[rev-vdW-DF2 on r2SCAN+rVV10 geometries] a-TiO₂, one He atom, most favorable site in one cell, center to nearest glass atom 2.32 Å before insertion, shortest contact after insertion 2.40 Å for He–O (remark: not checked against measurements; a learned potential made the glass): dissolution energy (referenced to the free gas, negative if favorable) = 0.20 eV
[scalar-relativistic CCSD(T)] isolated system of one neutral beryllium atom and one neutral tellurium atom, lowest-energy state found, with respect to the isolated atoms (remark: not checked against measurements): potential energy of interaction with the atoms 0.125 Å apart = 9499.5 eV, potential energy of interaction with the atoms 0.15 Å apart = 6938.3 eV, potential energy of interaction with the atoms 0.2 Å apart = 4101.8 eV, potential energy of interaction with the atoms 0.25 Å apart = 2591.2 eV, potential energy of interaction with the atoms 0.3 Å apart = 1710.8 eV, potential energy of interaction with the atoms 0.35 Å apart = 1181.4 eV
[PBEsol ΔSCF on r2SCAN+rVV10 geometries] (101)-oriented α-cristobalite SiO₂ with a single-silanol surface concentration of 4.9 × 10¹⁴ cm⁻², surface O atom (bonded to H and Si, and to Ta of the adsorbate; level with the adsorbate-free surface's top heavy atom) beside the adsorbed product of the step O-TaCl4* + BEt3 → O-TaEtCl3* + BEt2Cl (earlier: TaCl5 binds at O-H and loses Cl as HCl), coverage = 0.61/nm2 (remark: its lab check passed, but had no case like this; the product may have lower forms): O 1s BE (vs. E_vac of the adsorbate-free surface, one-point calibration to experiment) = 538.98 eV, O 1s chemical shift referenced to the substrate's own O 1s line = 1.04 eV
[PBEsol ΔSCF on r2SCAN+rVV10 geometries] bare amorphous InGaZnO4, In atom (bonded to 3 C, and to O of the surface) of intact adsorbed InEt3, coverage 0.86 per nm² (remark: its lab check passed, but had no case like this; one small patch, and a learned potential made the glass; its calibration, in a metal, may not carry over; at best metastable, as a reacted form is lower): In 3d5/2 BE (vs. E_vac of the adsorbate-free surface, one-point calibration to experiment) = 449.48 eV
[HSE06 hybrid DFT] bixbyite In2O3, Er incorporated on the In sublattice, indium site of C2 point symmetry, uncharged defect: interatomic separation r(Er-O) for the 2 O atoms closest to Er = 2.18 Å, Er–O bond-stretching force constant (2 nearest O neighbours) = 5.6 eV/Å², d(Er–O) for the 3rd–4th nearest O atoms = 2.23 Å, k_stretch(Er–O) for the 3rd–4th nearest O = 4.8 eV/Å², interatomic distance r between Er and its 5th–6th closest O atoms = 2.28 Å, radial spring constant between erbium and the 5th to 6th closest oxygen atoms = 3.2 eV/Å²
[scalar-relativistic Hartree-Fock] isolated system of one neutral beryllium atom and one neutral chromium atom, lowest-energy state found, with respect to the isolated atoms (remark: not checked against measurements): potential energy of interaction with the atoms 0.07 Å apart = 12045.4 eV, potential energy of interaction with the atoms 0.1 Å apart = 7101.0 eV, potential energy of interaction with the atoms 0.125 Å apart = 4992.5 eV, potential energy of interaction with the atoms 0.15 Å apart = 3688.3 eV, potential energy of interaction with the atoms 0.2 Å apart = 2183.4 eV, potential energy of interaction with the atoms 0.25 Å apart = 1371.3 eV
[optB88-vdW//rev-vdW-DF2] formation of cyclo[CH₂CH₂CH₂CHCH]* and H* from cyclo[CH₂CH₂CH₂CH₂CH]* on the Si termination of PtSi(011) (lattice constants b < a < c) (remark: the same calculation in rev-vdW-DF2 missed its lab check): forward activation barrier from the adsorbed reactant = 1.23 eV
[r2SCAN with HSE06 band edges] wurtzite AlN, Bi-for-Al substitution (remark: spin-orbit coupling matters here, and is left out; the host's gap may be too narrow): E(+/0) - E_VBM = 2.65 eV, E_CBM - E(+/0) = 2.95 eV
[PBEsol on HSE06 geometries] a-SiO₂/a-InGaZnO₄ stack, model's 8 In atoms bonded to five O in the amorphous InGaZnO4 in a stack (remark: atoms' shifts narrowly missed their lab check; one small model of the interface): mean In 3d chemical shift (initial state) from the average binding energy in the bulk-like region of the amorphous InGaZnO₄ = 0.15 eV, lower end of the range of initial-state In 3d binding energy shifts from the average line inside the amorphous InGaZnO₄ = -0.22 eV, maximum In 3d binding-energy shift in the initial-state approximation, referenced to the mean in the amorphous InGaZnO₄ interior = 0.72 eV
[rev-vdW-DF2] reaction CH2C* → CH2* + C* on Sc/Si-terminated ScSi(010) (axes c < a < b) (remark: not checked against measurements; the program warned about an electronic state): energy of reaction with all species adsorbed separately = 0.93 eV
[r2SCAN meta-GGA] cubic yttrium oxide, hydrogen–hydrogen complex (Hᵢ–Hᵢ), ground-state configuration in each charge state (remark: the pair may not be bound; not checked against measurements): defect relaxation volume in charge state +2 at E_F = E_VBM = 5.9 Å^3, ΔV_rel (q = +2, E_F = E_C) = 14.6 Å^3, minimum dE_f/dε over defect orientations for biaxial tensile strain in the (001) plane, q = +2, E_F at the VBM = -96 meV/%, largest (most positive) strain derivative of the formation energy among defect orientations, (001) biaxial tension, charge state +2, Fermi level at the valence band maximum = -34 meV/%, strain derivative of the defect formation energy for uniaxial stress along [110] (tensile strain positive), charge state +2, E_F at the VBM, minimum over defect orientations = -59 meV/%, max. dE_f/dε over orientations (uniaxial stress ∥ [110], tensile ε > 0, q = +2, E_F = E_VBM) = -11 meV/%
[PBEsol + transition-state theory with r2SCAN vibrations] Al3Lu (space group Pm-3m), Lu vacancy (remark: the same calculation in r2SCAN missed its lab check on diffusion in compounds; a lower path may exist): base-10 logarithm of the defect diffusivity in cm²/s at 300 °C = -29.8
[DFT (PBEsol)] Cl at the Ir(111)/bcc Ta(110) coincidence interface, one solute per 0.77 nm² of interface, lattice-matched at 6:5 surface cells with a 19.5° twist, mismatch strain of 0.8% and -1.3% taken up by Ta (remark: the same calculation in r2SCAN missed its lab check; an idealized interface, with no sites tried inside the Ta; the conductor would break within itself first): Rice-Wang change in work of separation per solute atom, solute on the Ta fracture surface (negative if embrittling) = -5.44 eV
[HSE06 hybrid DFT] diamond cubic Si (space group Fd-3m), As on Si's site next to Zn on Si's site, in its lowest form at each charge: formation energy relative to the unstrained crystal at -1.5% hydrostatic volume strain, defect charge 0 = 44 meV, formation energy relative to the unstrained crystal at +1.5% hydrostatic volume strain, defect charge 0 = -46 meV, ΔE_f at -2% biaxial strain in the (001) plane, lowest-energy defect orientation, q = 0 = -26 meV, ΔE_f at +2% biaxial strain in the (001) plane, lowest-energy defect orientation, q = 0 = -154 meV, E_form(ε = -1%) − E_form(ε = 0), uniaxial σ ∥ [110], q = 0, lowest-energy orientation = -42 meV, E_form(ε = +1%) − E_form(ε = 0), uniaxial σ ∥ [110], q = 0, lowest-energy orientation = -47 meV
[ωB97M-V/C-PCM//B3LYP-D4] Si(CH₃)₃-OSiH₃ + H2O reaction (aqueous, NH₃-assisted, Si-O cleavage, low-k OSG cluster model), 3 additional explicit water molecules, 1 M etchant, direct pathway without adduct formation (remark: this method missed its lab check): Δ‡G at 25 °C (greatest increase from the reactants or any preceding local minimum) = 102.6 kJ/mol, decadic logarithm of the Eyring–Polanyi rate per bond in s⁻¹ at 25 °C with etchant at 1 mol dm⁻³ = -5.2
[r2SCAN+rVV10] (Al, Ta) co-doped monoclinic HfO₂ (P21/c) with 3.12% Al and 3.12% Ta on the cation sites, zero stress, one Hf₃₀AlTaO₆₄ special quasirandom structure (SQS): mean atomic charge of Al from Bader analysis = 2.60 e, mean atomic charge of Hf from Bader analysis = 2.72 e, mean atomic charge of Ta from Bader analysis = 3.04 e, mean atomic charge of O from Bader analysis = -1.36 e
[ωB97M-V/C-PCM//B3LYP-D4] hydrolytic Si–N scission mediated by aqueous HF in a SiF₃-NHSiH₃ cluster representing silicon nitride, 3 added explicit waters, c(etchant) = 1 mol/L, along the associative path (remark: this method missed its lab check; the change with temperature is unreliable; another path, with a much lower barrier, may be taken instead; rough, as its top isn't a saddle; ωB97M-V's Si-N barriers are far below those from measured etch rates): decadic logarithm of the Eyring–Polanyi rate per bond in s⁻¹ at 80 °C with etchant at 1 mol dm⁻³ = 6.1
[LAK + Boltzmann transport with a constant mean free path] LaPdSn₂ (space group Cmcm), DFT-r2SCAN optimised structure, a_0 < c_0 < b_0 (remark: not checked against measurements): orbital magnetoresistance with the field perpendicular to the current (three-axis average, field × mean free path = 100 T nm) = 2.3 %, orbital magnetoresistance with the field perpendicular to the current (three-axis average, field × mean free path = 1000 T nm) = 56 %, longitudinal orbital MR (three-axis average, field × mean free path = 100 T nm) = 1.1 %, longitudinal orbital MR (three-axis average, field × mean free path = 1000 T nm) = 20 %
[transition-state theory on optB88-vdW//r2SCAN+rVV10] Co native oxide surface model: wurtzite CoO(0001), 5.7 OH/nm², all bridging, reaction O-H* + MoO2Cl2 → O-MoO2Cl* + HCl at a full inhibitor layer of acetic acid (bound by AcOH + OH* → C2H3O2* + H2O; 5.7 per nm²), less one molecule per cell,, 1.40 nm² periodic slab, gas held at 10 Pa (remark: not checked against measurements; a higher saddle may lie on the way; this method nearly closes the oxide's gap; with estimated vibrations): lg(r_net / s⁻¹) per site, competing pathways excluded, T = 250 °C = 4.2, lg(r_net / s⁻¹) per site, competing pathways excluded, T = 400 °C = 4.2, lg(r_net / s⁻¹) per site, competing pathways excluded, T = 550 °C = 4.1
[r2SCAN on r2SCAN+rVV10 geometries] TiN(111) slab capped by a complete O plane in place of the next N plane, with one O–H bond per three capping O atoms, surface Ti atom (bonded to 3 O, and to 2 F of the adsorbate; 1.0 Å above the adsorbate-free surface's top heavy atom) beside reacted XeF2 (split into Xe (with no bond to the surface) and 2 × F (on Ti)), coverage = 1.08/nm2 (remark: an idealized termination; other products may be lower): Bader effective charge of titanium in the ground state = 2.32 e, atoms-in-molecules (AIM) charge on Ti with the core vacancy present and its charge counted = 1.96 e
[LAK + Landauer transport] C on an interstitial site of the asymmetric 48.9° Σ51 grain boundary (1 4̄ 0)/(1̄0 2̄ 7) in bcc Mo, number 24 of 123 candidate sites, most stable first, ranked by a machine-learned force field, solute areal density 0.81 nm⁻² (remark: the same calculation in r2SCAN missed its lab check on pure metals' clean boundaries): excess specific resistance relative to the clean boundary = 0.015 fΩ m², resistance–area product (RA) = 1.08 fΩ m², ⟨R⟩ for electrons impinging from the (1 4̄ 0) grain = 56.8 %, ⟨R⟩ for electrons impinging from the (1̄0 2̄ 7) grain = 54.8 %, areal Landauer conductance = 0.5162 ×10¹⁵ S/m²
[r2SCAN meta-GGA] an O vacancy with added H near the interface of amorphous HfO2 on amorphous In3GaZn2O8, 0.0 Å into the amorphous HfO2 from interface 2 (remark: one site in one model; includes a wider rearrangement of the stack; a lower structure may be missing; the passivant doesn't stay bonded at the defect; not checked against measurements): passivation energy with respect to molecular H₂ for E_F at midgap of amorphous In₃GaZn₂O₈ (exothermic < 0) = -1.58 eV
[DD-RSH-CAM] beta-gallium oxide, tungsten-for-gallium substitution (W_Ga), Wyckoff position 4i, 6-fold coordinated by O, average bond length 2.00 Å: r_min(W–O), charge state q = 0 = 2.07 Å, W off-site displacement, q = 0 = 0.04 Å
[LAK on r2SCAN geometries] amorphous In-Ga-Zn oxide (In:Ga:Zn = 1:1:2), H atom (of a hydroxyl; nearest O at 0.967 and 2.61 Å; its O has Zn at 2.14 Å (which has 5 O), In at 2.18 Å (6 O), In at 2.37 Å (6 O)) at interstitial H (charge +1; as a hydroxyl; nearest metals Zn at 2.5 Å, Zn at 2.6 Å, In at 2.7 Å, In at 2.8 Å and Ga at 2.9 Å) (remark: such values missed their lab check, which had only other elements; a learned potential made the glass; includes a lasting rearrangement of the glass): NQCC C_Q for ²H = 0.302 MHz, asymmetry parameter η of the electric field gradient tensor = 0.03